Computed values

AsHLi2Sr (Cmcm, No. 63), neutral lithium interstitial, 40-atom cell, from the pure elements | r²SCAN | formation energy E_f 2.0 eV
rutile ruthenia, neutral hydrogen in an interstitial position, 24-atom cell, O-rich | SevenNet-l3i5 (machine-learned potential) | formation energy E_f -0.3 eV